First-principles data

[LAK on r2SCAN geometries] non-crystalline In–Ga–Zn oxide with [In]:[Ga]:[Zn] = 4:1:1, In atom (bonded to 6 O; 3.70 Å from the defect) at interstitial H (charge +1; as a hydroxyl; nearest metals In at 2.4 Å, In at 2.6 Å, In at 2.7 Å, Ga at 2.8 Å and Ga at 2.8 Å) (remark: such values missed their lab check, which had only other elements; a learned potential made the glass; includes a lasting rearrangement of the glass): C_Q(¹¹⁵In) = -207 MHz
[r2SCAN meta-GGA] amorphous In-Ga oxide (In:Ga = 2:1), In atom (bonded to 7 O; 3.75 Å from the defect) at interstitial H (charge -1; as a hydroxyl; nearest metals Ga at 2.3 Å, In at 2.4 Å, In at 2.5 Å, In at 2.7 Å and In at 2.8 Å) (remark: such values missed their lab check, which had only other elements; a learned potential made the glass; it may ionize in a larger cell; metals trap two of the electrons, and in HSE06 such forms are almost never as stable as charge +1): C_Q(¹¹⁵In) = -186 MHz, EFG asymmetry parameter η = 0.45